Simulation summary

When a C atom (in a molecule with no bond to the surface; bonded to 3 H and C; one of 4 alike) of intact adsorbed SiH2(NEt2)2 on α-cristobalite SiO2(101) with 4.9 single silanols per nm² (coverage 0.61 per nm²) is calculated with PBEsol ΔSCF on r2SCAN+rVV10 geometries (remark: its lab check passed, but had no case like this), the C 1s binding energy (referenced to the vacuum level of the adsorbate-free surface, calibrated to one measured line) is 290.57 eV.
We ran r2SCAN ΔSCF on r2SCAN+rVV10 geometries on a C atom (in C5MoO5; bonded to O and Mo, and to Mo of the surface) of reacted Mo(CO)6 (split into C5MoO5 (on Mo and O) and CO (on Mo)) on Mo(110) with half a monolayer of O adsorbed at three-fold hollows in a (2×1) pattern (coverage 0.89 × 10¹⁴ cm⁻²) (remark: its lab check passed, but had no case like this; other products may be lower) and found that its BE(C 1s) relative to the Fermi edge with single-line experimental calibration is 285.63 eV.
We ran PBEsol ΔSCF on r2SCAN+rVV10 geometries on a C atom (in C2H5; bonded to 3 H and C) of reacted GaEt3 (split into C4H10Ga (on Ru) and C2H5 (on Ru)) on O-precovered Ru(0001) (0.25 ML, hcp sites, 2×2) (coverage 0.99 × 10¹⁴ cm⁻²) (remark: its lab check passed, but had no case like this; other products may be lower) and found that its BE(C 1s) relative to the Fermi edge with single-line experimental calibration is 283.75 eV.
When a C atom (in C3H9Si; bonded to 3 H and Si; one of 3 alike) of the adsorbed product of the step O-H* + SiMe3Cl → O-SiMe3* + HCl on hydroxylated monoclinic HfO2 (-111) facet with 2.3 terminal OH and 2.3 μ-OH groups per nm² (coverage 0.76 × 10¹⁴ cm⁻²) is calculated with r2SCAN ΔSCF on r2SCAN+rVV10 geometries (remark: its lab check passed, but had no case like this; the product may have lower forms), the C 1s binding energy (referenced to the vacuum level of the adsorbate-free surface, calibrated to one measured line) is 289.09 eV.
When a C atom (bonded to 3 H and C; 3.1 Å above the adsorbate-free surface's top heavy atom) of intact adsorbed Ru(EtCp)2 on bare α-Al2O3(0001) (coverage 0.73 per nm²) is calculated with r2SCAN ΔSCF on r2SCAN+rVV10 geometries (remark: its lab check passed, but had no case like this), the C 1s binding energy (referenced to the vacuum level of the adsorbate-free surface, calibrated to one measured line) is 290.26 eV.
When a C atom (bonded to 3 H and C) of intact adsorbed BuNH2 on (2×1)-reconstructed Si(100) surface with each dimer atom capped by one Cl (coverage 0.85 × 10¹⁴ cm⁻²) is calculated with PBEsol ΔSCF on r2SCAN+rVV10 geometries, the C 1s binding energy (referenced to the vacuum level of the adsorbate-free surface, calibrated to one measured line) is 290.38 eV.
When a C atom (bonded to O and 2 C, and to O of the surface) of intact adsorbed acetylacetone (enol) on OH-terminated m-ZrO2(-111) (4.5 bridging OH nm⁻²) (coverage 0.75 × 10¹⁴ cm⁻²) is calculated with HSE06 ΔSCF on r2SCAN+rVV10 geometries (remark: its lab check passed, but had no case like this; at best metastable, as a reacted form is lower; a bond of the surface opens), the C 1s binding energy (referenced to the vacuum level of the adsorbate-free surface, calibrated to one measured line) is 293.06 eV.
We ran RPBE ΔSCF on r2SCAN+rVV10 geometries on a C atom (in CO; bonded to O, and to Ir of the surface; one of 2 alike) of reacted W(CO)6 (split into C4O4W (on Ir and O) and 2 × CO (on Ir)) on (2×2)-O_fcc/Ir(111) at θ_O = 0.25 (coverage 0.98 × 10¹⁴ cm⁻²) (remark: its lab check passed, but had no case like this; other products may be lower) and found that its BE(C 1s) relative to the Fermi edge with single-line experimental calibration is 285.92 eV.